First-principles data

Within the RPA on parting layers (on PBEsol's orbitals, with r2SCAN+rVV10's spacing and relaxation), NaSnP (R3m) is found to have an E_exf (RPA) of 64.2 meV/Å².